Relaxed structures from a DFT study of these cases:
- C on O's site with added H near the interface of amorphous Al2O3 on amorphous InGaZnO4
- C on O's site near the interface of amorphous Al2O3 on amorphous InGaZnO4

They can include metastable forms and reference structures, such as a clean host or a free molecule. Learned potentials proposed many of the starting structures, and made any amorphous part.

A periodic cell (Al52CGa20HIn20O157Zn20, charge +3), relaxed in r2SCAN:
271
Lattice="11 0 0 0 11 0 0 0 25.6374" pbc="T T T"
O 0.252 9.862 0.246
Ga 8.263 3.71 0.291
O 7.518 9.423 0.263
In 2.544 3.901 0.441
Zn 6.888 0.203 0.668
Zn 3.506 0.516 0.701
O 5.636 7.154 0.688
In 10.877 6.089 1.049
In 9.376 9.042 1.037
Ga 5.649 5.261 1.063
O 8.934 5.263 1.144
In 3.528 7.457 1.133
O 5.78 3.197 1.157
O 1.348 7.646 1.183
O 3.784 5.314 1.405
O 9.065 2.619 1.585
Zn 10.96 2.826 1.596
O 0.391 0.914 1.736
O 3.009 2.162 1.717
O 3.282 9.843 1.705
Zn 1.416 9.586 1.834
O 0.96 4.418 2.06
O 5.787 0.247 2.387
Ga 5.697 2.08 2.537
O 9.7 7.466 2.517
O 8.774 10.541 2.462
O 6.388 5.548 2.837
Zn 8.433 5.836 2.966
Ga 10.347 0.245 3.075
O 4.228 7.683 3.151
Zn 8.803 2.867 3.449
Ga 2.795 2.036 3.513
O 0.385 9.655 3.511
In 4.236 9.875 3.549
Ga 1.655 4.862 3.669
O 7.095 2.123 3.771
O 4.559 2.694 3.89
Zn 5 4.684 3.934
O 1.112 6.583 3.97
Ga 10.755 7.866 3.97
In 7.38 10.891 4.107
In 6.043 7.329 4.229
O 2.88 0.439 4.439
O 10.086 1.459 4.424
O 9.46 4.433 4.379
O 1.606 3.142 4.47
Zn 2.941 7.126 4.514
O 5.998 9.391 4.514
O 3.247 5.165 4.658
O 7.973 6.885 4.869
Zn 1.468 10.028 5.096
O 3.013 8.902 5.243
Ga 5.918 2.466 5.401
Zn 10.831 3.281 5.411
O 8.796 10.038 5.447
O 6.241 4.302 5.452
O 10.696 8.042 5.771
O 6.763 0.927 5.921
In 8.25 5.044 5.967
O 5.062 6.874 6.083
In 9.835 0.552 6.42
Zn 3.122 0.853 6.421
In 2.753 3.933 6.444
O 4.367 2.375 6.513
In 8.687 8.258 6.558
O 0.79 4.683 6.785
Zn 0.288 6.524 6.837
O 0.743 10.636 6.754
O 9.818 2.626 6.965
In 4.039 8.383 7.012
O 1.807 2.155 7.273
Zn 5.65 5.407 7.276
O 9.296 6.362 7.373
O 4.309 10.524 7.367
O 1.857 7.68 7.663
In 6.55 10.861 7.666
O 7.399 4.364 7.762
O 7.022 8.826 7.782
O 4.06 4.506 7.987
Ga 0.933 9.272 7.996
O 8.612 0.393 8.154
Ga 4.639 2.75 8.394
In 8.23 2.551 8.479
In 0.268 3.385 8.524
O 6.223 1.811 8.564
O 10.25 9.027 8.696
Zn 1.661 0.995 8.872
Zn 8.392 5.585 9.005
O 6.061 6.2 9.137
O 4.186 8.402 9.141
Ga 3.961 10.351 9.224
O 2.067 10.117 9.258
O 3.557 1.451 9.483
Zn 2.424 7.27 9.504
O 10.983 1.465 9.621
O 9.476 3.96 9.562
In 6.353 8.202 9.694
O 1.818 3.825 9.879
In 9.587 0.016 10.026
O 5.748 10.418 9.957
Ga 10.123 7.878 10.175
O 4.951 3.439 10.265
Ga 5.03 5.261 10.322
O 8.402 7.126 10.254
O 0.636 6.85 10.379
Zn 6.17 1.565 10.548
O 8.132 1.558 10.532
Ga 3.179 2.873 10.764
O 3.404 6.223 10.8
H 3.559 10.485 11.246
O 9.847 9.389 11.3
In 1.363 5.14 11.544
In 9.3 2.921 11.568
O 2.173 0.737 11.831
O 5.755 5.895 11.942
C 2.67 10.601 11.903
Zn 7.752 6.263 11.98
O 5.731 8.508 12.022
O 5.248 1.236 12.222
Ga 4.417 7.119 12.154
Zn 5.659 10.407 12.185
O 10.992 3.718 12.259
O 2.942 3.777 12.317
O 8.143 4.463 12.353
O 10.021 1.083 12.701
Ga 9.783 8.961 13.084
Ga 0.762 1.187 13.169
O 8.281 7.784 13.166
O 3.249 7.628 13.384
O 0.513 8.245 13.361
Ga 2.144 9.25 13.389
O 0.932 5.532 13.635
Ga 5.922 2.01 13.736
Ga 6.7 8.406 13.841
O 7.746 2.179 13.861
Zn 3.908 4.197 13.854
O 5.797 3.817 13.969
Al 7.735 4.042 14.014
Al 0.095 4.02 14.056
O 6.396 10.204 14.07
O 1.22 10.744 14.156
O 1.082 2.551 14.27
Al 0.652 6.951 14.573
O 9.442 9.913 14.583
In 9.219 1.014 14.799
O 9.447 3.905 14.795
O 7.407 5.582 14.961
O 3.052 9.306 15.103
O 4.045 5.738 15.226
O 5.676 7.609 15.201
Al 3.604 7.578 15.308
O 5.274 1.41 15.398
O 10.167 7.185 15.48
O 3.108 3.452 15.708
Al 5.763 5.682 15.747
O 1.944 6.855 15.722
Al 6.18 10.909 15.697
Al 1.884 10.434 15.813
O 0.676 4.274 16.032
Al 8.62 6.44 15.978
Al 9.802 8.924 16.017
Al 1.344 2.513 16.065
Al 2.381 5.109 16.068
O 7.809 0.269 16.271
O 2.251 1.042 16.334
O 10.493 1.894 16.339
O 8.159 8.192 16.321
Al 4.57 2.732 16.44
O 0.387 9.621 16.46
Al 9.743 3.559 16.634
O 5.691 4.103 16.714
O 5.495 9.717 16.78
Al 6.491 8.189 16.951
O 8.015 2.801 17.2
O 8.875 5.134 17.157
O 6.581 6.366 17.337
O 3.913 7.668 17.27
Al 7.219 4.333 17.59
O 2.663 10.15 17.678
Al 7.857 1.155 17.8
O 2.482 5.218 17.829
Al 4.146 9.309 17.847
O 4.238 1.972 17.965
O 1.481 2.597 18.048
Al 2.581 1.072 18.18
Al 0.909 9.557 18.169
Al 2.707 6.877 18.345
O 10.258 3.495 18.464
O 6.428 0.53 18.644
Al 1.123 4.315 18.643
O 1.338 7.923 18.608
Al 10.848 1.804 18.724
O 6.718 8.484 18.716
O 10.152 9.081 18.667
O 9.293 0.825 18.771
O 0.841 0.22 18.853
O 0.07 5.729 18.895
Al 7.16 6.76 19.145
Al 9.406 5.022 19.214
O 7.414 4.72 19.307
O 8.895 6.802 19.333
Al 10.639 7.415 19.317
Al 5.076 1.508 19.494
O 4.507 9.334 19.629
Al 9.426 10.313 19.695
Al 6.337 9.954 19.8
O 3.294 0.877 19.901
O 3.44 6.723 19.945
O 1.865 4.229 20.332
O 5.921 6.374 20.361
O 0.416 1.916 20.48
O 5.956 2.785 20.471
O 7.935 10.193 20.533
Al 0.936 0.191 20.756
Al 6.119 4.606 20.786
Al 4.81 7.746 20.754
O 5.522 0.336 20.891
O 9.727 4.675 20.94
O 2.021 9.74 20.857
O 0.049 7.45 21.042
Al 3.717 10.455 20.957
Al 2.925 5.464 21.063
O 10.393 10.39 21.121
Al 1.295 2.998 21.481
O 6.157 8.768 21.466
O 4.351 4.562 21.643
Al 6.564 1.633 21.824
Al 0.015 5.751 21.825
Al 1.623 8.145 21.78
O 3.574 8.213 22.026
O 1.792 6.256 22.158
Al 7.549 9.598 22.15
O 8.231 2.308 22.259
O 7.149 4.824 22.305
Al 8.83 4.157 22.386
O 2.668 2.437 22.513
O 0.968 0.451 22.569
O 0.405 3.958 22.623
O 3.832 10.905 22.77
Al 4.121 3.351 22.91
Al 10.572 10.214 22.893
O 6.954 0.08 23.037
O 9.019 9.05 23.002
O 5.577 2.367 23.14
O 9.737 5.893 23.103
Al 2.446 0.833 23.324
O 0.741 8.833 23.29
Al 6.545 5.729 23.709
O 4.987 6.41 23.656
Al 9.232 7.428 23.747
Al 4.1 7.879 23.658
Al 5.309 10.797 23.754
Al 8.656 1.668 23.874
O 9.962 0.492 24.22
O 9.285 3.494 24.218
O 7.542 7.13 24.217
Al 0.068 3.888 24.307
O 5.317 9.095 24.27
O 4.034 3.455 24.685
O 2.802 8.024 24.823
O 2.13 0.495 24.987
Al 5.682 2.607 25.014
Al 1.02 8.36 25.014
O 6.67 4.582 25.107
O 7.462 1.918 25.194
O 0.968 5.124 25.155
O 10.232 7.628 25.219
Al 6.501 8.175 25.215
O 5.153 0.778 25.255
O 0.59 2.544 25.333
Al 0.417 0.699 25.493

A periodic cell (Al52CGa20HIn20O157Zn20, charge +1), relaxed in r2SCAN:
271
Lattice="11 0 0 0 11 0 0 0 25.6374" pbc="T T T"
O 7.538 9.429 0.247
O 0.269 9.868 0.243
Ga 8.27 3.729 0.315
In 2.548 3.899 0.451
Zn 6.918 0.208 0.7
Zn 3.532 0.512 0.721
O 5.645 7.162 0.699
Ga 5.656 5.265 1.089
In 10.875 6.095 1.076
In 9.387 9.04 1.056
O 5.789 3.192 1.167
O 8.922 5.286 1.175
In 3.534 7.458 1.165
O 1.351 7.647 1.177
O 3.788 5.318 1.384
O 9.07 2.639 1.601
Zn 10.968 2.83 1.622
O 0.381 0.916 1.74
O 3.009 2.159 1.721
O 3.286 9.829 1.712
Zn 1.416 9.576 1.847
O 0.965 4.43 2.063
O 5.782 0.253 2.374
O 8.755 10.559 2.436
O 9.71 7.475 2.538
Ga 5.712 2.083 2.562
O 6.371 5.533 2.857
Zn 8.424 5.84 3.032
Ga 10.328 0.242 3.081
O 4.205 7.651 3.193
Ga 2.806 2.044 3.526
Zn 8.8 2.869 3.478
O 0.373 9.658 3.506
In 4.209 9.845 3.581
Ga 1.636 4.863 3.696
O 7.101 2.098 3.801
O 4.565 2.69 3.905
Zn 5 4.673 3.979
O 1.125 6.595 3.968
Ga 10.758 7.872 4.008
In 7.364 10.872 4.129
In 6.013 7.312 4.32
O 2.91 0.447 4.439
O 10.053 1.457 4.417
O 1.573 3.127 4.437
O 9.458 4.433 4.399
O 5.986 9.375 4.491
Zn 2.952 7.106 4.623
O 3.231 5.132 4.683
O 7.944 6.841 4.898
Zn 1.488 10.121 5.067
O 2.981 8.919 5.266
O 8.785 9.982 5.411
Ga 5.91 2.443 5.458
Zn 10.838 3.236 5.458
O 6.241 4.278 5.473
O 10.662 7.976 5.803
O 6.733 0.882 5.955
In 8.239 4.998 6.016
O 4.948 6.884 6.136
In 9.719 0.551 6.418
Zn 3.179 0.806 6.503
In 2.748 3.882 6.477
O 4.37 2.361 6.558
O 0.586 10.603 6.648
In 8.69 8.251 6.654
O 0.772 4.614 6.802
Zn 0.257 6.449 6.875
O 9.718 2.633 6.957
In 3.946 8.415 7.122
O 1.757 2.094 7.186
Zn 5.599 5.435 7.358
O 9.285 6.295 7.401
O 4.255 10.483 7.472
O 1.814 7.604 7.622
In 6.436 10.815 7.729
O 7.336 4.372 7.814
O 6.952 8.75 7.76
Ga 0.81 9.194 7.826
O 4.022 4.483 8.012
O 8.539 0.344 8.161
In 8.18 2.53 8.52
Ga 4.602 2.731 8.5
O 6.204 1.805 8.619
In 0.253 3.341 8.568
O 10.129 8.889 8.556
Zn 1.628 0.93 8.801
Zn 8.364 5.542 9.046
O 1.921 10.037 9.034
O 5.939 6.192 9.222
O 4.075 8.401 9.268
O 3.521 1.369 9.413
O 10.936 1.412 9.512
Zn 2.342 7.327 9.534
Ga 3.822 10.348 9.544
O 9.449 3.92 9.582
In 6.281 8.21 9.726
O 1.812 3.645 9.944
O 5.802 10.366 9.854
In 9.565 10.993 10.009
Ga 10.073 7.817 10.102
O 4.825 3.381 10.319
O 0.583 6.795 10.33
O 8.348 7.091 10.252
Ga 4.909 5.188 10.376
Zn 6.23 1.264 10.571
O 8.163 1.518 10.557
O 3.312 6.21 10.834
Ga 3.132 2.582 10.941
H 2.17 9.961 11.076
O 9.874 9.344 11.217
In 1.427 5.081 11.511
In 9.288 2.897 11.614
C 2.895 10.527 11.679
O 2.355 0.913 11.791
O 5.669 5.846 11.997
Zn 7.675 6.269 11.991
O 5.635 8.529 12.012
Ga 4.369 7.121 12.144
O 5.272 1.276 12.214
O 10.956 3.792 12.253
Zn 4.838 10.386 12.344
O 2.956 3.764 12.36
O 8.145 4.487 12.361
O 10.161 1.092 12.664
Ga 0.965 1.217 13.037
Ga 9.823 8.947 13.014
O 8.244 7.843 13.12
O 0.58 8.305 13.306
Ga 2.281 9.363 13.323
O 3.242 7.634 13.417
O 1.021 5.527 13.643
Ga 6.009 1.979 13.699
Ga 6.637 8.514 13.716
O 7.843 2.185 13.815
Zn 4.023 4.254 13.786
O 5.872 3.788 14.017
Al 0.121 4.045 14.031
Al 7.763 4.054 14.022
O 6.216 10.262 14.034
O 1.296 10.78 14.118
O 1.038 2.545 14.268
Al 0.75 6.999 14.492
O 9.468 9.922 14.509
In 9.352 1.03 14.732
O 9.481 3.948 14.804
O 7.446 5.598 14.974
O 3.119 9.341 15.12
O 4.091 5.764 15.218
O 5.737 7.654 15.19
Al 3.636 7.606 15.299
O 5.327 1.457 15.397
O 10.226 7.201 15.375
O 3.127 3.472 15.703
O 1.975 6.883 15.726
Al 6.192 10.937 15.671
Al 5.804 5.741 15.75
Al 1.918 10.455 15.773
Al 8.701 6.453 15.928
Al 9.855 8.93 15.922
Al 1.385 2.535 16.038
Al 2.41 5.129 16.039
O 0.699 4.284 16.063
O 7.847 0.295 16.207
O 2.274 1.056 16.328
O 8.257 8.193 16.343
O 10.527 1.908 16.373
Al 4.614 2.779 16.41
O 0.41 9.647 16.436
Al 9.796 3.593 16.625
O 5.717 4.156 16.728
O 5.55 9.75 16.795
Al 6.567 8.228 16.921
O 8.053 2.84 17.186
O 8.926 5.177 17.157
O 6.612 6.409 17.345
O 3.946 7.686 17.267
Al 7.26 4.375 17.571
Al 7.903 1.176 17.741
O 2.696 10.174 17.685
O 2.513 5.239 17.813
Al 4.18 9.329 17.825
O 4.281 2.003 17.941
O 1.52 2.612 18.051
Al 0.935 9.58 18.149
Al 2.622 1.096 18.159
Al 2.734 6.898 18.324
O 10.296 3.523 18.466
O 6.482 0.566 18.628
Al 1.151 4.335 18.616
O 1.369 7.948 18.598
Al 10.882 1.82 18.686
O 6.775 8.523 18.705
O 10.201 9.108 18.697
O 9.319 0.845 18.752
O 0.868 0.235 18.852
O 0.105 5.756 18.901
Al 7.196 6.796 19.13
Al 9.44 5.049 19.207
O 7.449 4.745 19.298
Al 10.674 7.444 19.318
O 8.929 6.826 19.354
Al 5.123 1.541 19.464
O 4.544 9.356 19.62
Al 9.456 10.345 19.691
Al 6.376 9.987 19.773
O 3.336 0.911 19.881
O 3.461 6.745 19.937
O 1.885 4.25 20.325
O 5.95 6.402 20.349
O 0.438 1.932 20.471
O 5.987 2.812 20.468
O 7.964 10.222 20.533
Al 0.958 0.211 20.749
Al 4.834 7.771 20.744
Al 6.154 4.634 20.771
O 5.556 0.364 20.871
O 9.754 4.693 20.938
O 2.061 9.769 20.866
Al 3.756 10.498 20.935
O 0.088 7.472 21.045
Al 2.948 5.483 21.051
O 10.414 10.416 21.128
Al 1.312 3.017 21.47
O 6.18 8.788 21.466
O 4.375 4.583 21.637
Al 6.584 1.655 21.822
Al 0.041 5.77 21.82
Al 1.658 8.165 21.783
O 3.598 8.207 22.033
Al 7.571 9.618 22.143
O 1.817 6.262 22.16
O 8.253 2.326 22.267
O 7.174 4.845 22.304
Al 8.857 4.178 22.386
O 2.69 2.454 22.504
O 0.995 0.467 22.571
O 0.42 3.963 22.628
O 3.864 10.928 22.76
Al 4.142 3.372 22.908
Al 10.598 10.232 22.896
O 6.967 0.095 23.033
O 9.038 9.064 23.001
O 5.601 2.393 23.139
O 9.756 5.915 23.094
Al 2.473 0.85 23.325
O 0.764 8.847 23.295
Al 6.563 5.73 23.719
O 5.004 6.406 23.666
Al 4.114 7.873 23.667
Al 9.244 7.443 23.751
Al 5.331 10.797 23.758
Al 8.677 1.691 23.885
O 9.984 0.51 24.219
O 9.299 3.516 24.229
O 7.557 7.134 24.223
Al 0.084 3.895 24.315
O 5.331 9.095 24.271
O 4.042 3.454 24.685
O 2.818 8.022 24.832
O 2.155 0.51 24.99
Al 5.694 2.609 25.023
Al 1.035 8.36 25.021
O 6.68 4.586 25.118
O 7.479 1.926 25.2
O 0.968 5.137 25.165
O 10.24 7.635 25.224
Al 6.512 8.178 25.224
O 5.168 0.781 25.251
O 0.604 2.553 25.344
Al 0.439 0.705 25.503

A periodic cell (Al52CGa20HIn20O157Zn20, charge +3), relaxed in r2SCAN:
271
Lattice="11 0 0 0 11 0 0 0 25.6374" pbc="T T T"
O 0.239 9.871 0.249
Ga 8.245 3.711 0.309
O 7.515 9.44 0.263
In 2.53 3.894 0.464
Zn 6.86 0.211 0.672
Zn 3.487 0.515 0.696
O 5.622 7.166 0.691
Ga 5.633 5.266 1.073
In 10.873 6.09 1.056
In 3.514 7.461 1.144
In 9.367 9.049 1.055
O 5.764 3.186 1.165
O 8.928 5.258 1.163
O 1.337 7.651 1.177
O 3.77 5.318 1.406
O 9.035 2.608 1.599
Zn 10.931 2.822 1.612
O 2.988 2.148 1.731
O 3.271 9.842 1.707
O 0.366 0.91 1.75
Zn 1.404 9.584 1.841
O 0.949 4.403 2.072
O 5.775 0.241 2.384
O 9.704 7.463 2.51
O 8.771 10.516 2.512
Ga 5.692 2.07 2.552
O 6.362 5.532 2.84
Zn 8.409 5.851 2.971
Ga 10.346 0.232 3.109
O 4.227 7.675 3.161
Ga 2.788 2.017 3.532
Zn 8.793 2.836 3.471
O 0.382 9.638 3.521
In 4.231 9.867 3.555
Ga 1.625 4.832 3.698
O 7.079 2.1 3.801
O 4.548 2.677 3.905
Zn 4.972 4.673 3.934
O 1.121 6.569 3.946
Ga 10.755 7.841 3.971
In 7.395 10.878 4.161
In 6.045 7.331 4.251
O 9.478 4.381 4.404
O 2.877 0.423 4.46
O 10.056 1.414 4.476
O 1.585 3.11 4.495
Zn 2.946 7.103 4.532
O 5.992 9.395 4.528
O 3.222 5.133 4.689
O 7.979 6.849 4.832
Zn 1.47 10.008 5.098
O 3.017 8.887 5.251
Ga 5.9 2.443 5.432
Zn 10.809 3.212 5.444
O 6.205 4.287 5.458
O 8.776 10.009 5.541
O 10.71 7.989 5.767
In 8.23 5.022 5.944
O 6.791 0.932 5.976
O 5.033 6.845 6.078
In 9.824 0.498 6.525
Zn 3.108 0.798 6.466
O 4.341 2.347 6.534
In 2.747 3.892 6.474
In 8.758 8.245 6.675
O 0.795 4.632 6.839
Zn 0.287 6.473 6.846
O 0.749 10.602 6.764
O 9.829 2.564 7.022
In 4.028 8.353 7.035
Zn 5.621 5.337 7.233
O 1.837 2.113 7.36
O 9.278 6.282 7.35
O 4.298 10.476 7.429
O 1.895 7.613 7.638
O 7.391 4.294 7.738
In 6.543 10.824 7.7
O 6.991 8.79 7.792
Ga 0.924 9.191 7.957
O 4.06 4.446 8.071
O 8.609 0.335 8.302
In 8.196 2.509 8.476
Ga 4.532 2.638 8.456
O 10.226 8.765 8.505
O 6.165 1.759 8.572
In 0.289 3.334 8.569
Zn 1.627 0.892 8.951
Zn 8.336 5.547 8.97
O 6.03 6.139 9.073
O 4.168 8.348 9.183
O 2.011 10 9.27
Ga 3.902 10.297 9.305
O 3.535 1.302 9.533
Zn 2.395 7.277 9.521
O 10.966 1.461 9.636
O 9.473 3.972 9.58
In 6.326 8.138 9.679
O 1.821 3.663 10.008
Ga 10.101 7.814 10.095
O 5.686 10.347 10.059
Ga 4.925 5.149 10.166
O 8.363 7.092 10.216
In 9.528 0.167 10.312
O 4.835 3.321 10.337
O 0.62 6.787 10.376
Zn 6.08 1.551 10.548
O 8.013 1.707 10.545
O 3.376 6.146 10.771
Ga 3.125 2.637 10.982
O 9.859 9.318 11.212
In 9.195 3.055 11.541
In 1.395 5.093 11.541
O 5.791 5.765 11.793
O 2.18 0.968 11.898
Zn 7.73 6.325 11.96
Ga 4.485 6.981 12.095
O 5.734 8.415 12.084
Zn 5.532 10.338 12.156
O 5.276 1.216 12.264
O 0.073 3.454 12.298
O 9.954 0.939 12.382
O 2.886 3.763 12.454
O 8.344 4.631 12.506
Ga 0.616 1.632 12.692
C 2.56 0.062 12.92
Ga 9.838 9.006 13.022
Ga 2.376 9.052 13.135
O 8.324 7.834 13.167
O 3.292 7.406 13.347
H 3.512 0.38 13.351
O 0.604 8.357 13.368
O 0.571 5.579 13.474
Ga 6.073 1.963 13.716
O 7.902 2.213 13.824
Zn 4.047 4.201 13.835
Ga 6.726 8.422 13.846
O 1.533 0.051 13.875
O 5.911 3.778 13.939
Al 7.758 4.097 14.078
O 6.412 10.219 14.053
Al 10.995 4.036 14.155
O 0.466 2.284 14.408
Al 0.64 6.975 14.501
O 9.538 9.985 14.532
In 9.401 1.077 14.791
O 9.387 3.959 14.965
O 7.407 5.645 14.995
O 3.044 9.248 14.966
O 4.103 5.719 15.245
O 5.687 7.633 15.216
Al 3.618 7.544 15.283
O 5.368 1.425 15.383
O 10.206 7.239 15.487
O 3.146 3.408 15.61
O 1.965 6.779 15.594
Al 1.97 10.457 15.662
Al 6.256 10.916 15.686
Al 5.788 5.751 15.804
O 0.784 4.279 15.865
Al 2.451 5.069 16.028
Al 8.669 6.466 15.975
Al 9.827 8.98 15.995
Al 1.251 2.498 16.075
O 7.886 0.316 16.249
O 2.213 1.06 16.27
O 8.178 8.225 16.291
O 0.448 9.713 16.315
Al 4.608 2.739 16.391
O 10.442 1.924 16.604
O 5.692 4.137 16.714
Al 9.596 3.547 16.767
O 5.525 9.737 16.762
Al 6.525 8.221 16.953
O 8.841 5.187 17.218
O 3.885 7.687 17.233
O 7.95 2.845 17.306
O 6.559 6.404 17.386
O 2.71 10.186 17.58
Al 7.166 4.403 17.659
Al 7.861 1.161 17.809
O 2.473 5.233 17.792
Al 4.167 9.323 17.823
O 4.25 1.983 17.911
O 1.501 2.647 18.006
Al 0.943 9.615 18.043
Al 2.59 1.099 18.126
Al 2.693 6.893 18.322
O 10.268 3.563 18.506
O 1.343 7.984 18.523
O 10.156 9.13 18.526
O 6.422 0.537 18.624
Al 10.834 1.818 18.637
Al 1.122 4.344 18.655
O 6.731 8.525 18.714
O 0.869 0.242 18.785
O 9.278 0.843 18.801
O 0.083 5.788 18.856
Al 9.415 5.1 19.225
Al 7.164 6.813 19.189
O 8.907 6.878 19.346
Al 10.665 7.477 19.267
O 7.408 4.796 19.359
Al 5.078 1.542 19.461
O 4.502 9.356 19.61
Al 9.427 10.306 19.657
Al 6.334 9.984 19.799
O 3.303 0.912 19.851
O 3.405 6.748 19.932
O 1.843 4.258 20.337
O 0.426 1.926 20.418
O 5.897 6.421 20.38
O 5.948 2.823 20.45
O 7.945 10.193 20.52
Al 0.939 0.206 20.704
Al 6.104 4.647 20.811
Al 4.782 7.783 20.753
O 2.047 9.774 20.843
O 5.52 0.375 20.868
O 9.729 4.736 20.937
Al 3.725 10.513 20.929
O 0.086 7.492 20.992
Al 2.907 5.491 21.069
O 10.419 10.358 21.066
Al 1.26 3.003 21.468
O 6.134 8.815 21.455
O 4.334 4.588 21.646
Al 6.554 1.672 21.818
Al 0.009 5.799 21.819
Al 1.633 8.181 21.776
O 3.558 8.205 22.036
Al 7.54 9.623 22.143
O 1.773 6.271 22.172
O 8.226 2.338 22.255
O 7.15 4.853 22.317
Al 8.842 4.192 22.389
O 0.951 0.481 22.525
O 2.647 2.459 22.5
O 0.357 3.948 22.619
O 3.826 10.933 22.748
Al 4.098 3.373 22.915
Al 10.571 10.234 22.86
O 6.938 0.105 23.02
O 9.014 9.072 22.985
O 5.565 2.402 23.131
O 9.733 5.936 23.092
Al 2.424 0.848 23.305
O 0.737 8.86 23.281
Al 6.54 5.741 23.73
O 4.979 6.413 23.665
Al 4.09 7.88 23.668
Al 5.296 10.807 23.742
Al 9.218 7.458 23.755
Al 8.65 1.693 23.871
O 9.958 0.508 24.197
O 9.27 3.519 24.23
O 7.533 7.15 24.227
Al 0.06 3.883 24.314
O 5.309 9.106 24.263
O 4.012 3.456 24.691
O 2.791 8.036 24.826
O 2.111 0.5 24.969
Al 5.664 2.613 25.017
Al 1.008 8.374 25.012
O 6.655 4.592 25.124
O 5.135 0.785 25.242
O 7.448 1.927 25.187
O 0.959 5.119 25.161
O 10.223 7.642 25.22
Al 6.489 8.193 25.225
O 0.568 2.541 25.347
Al 0.402 0.7 25.498
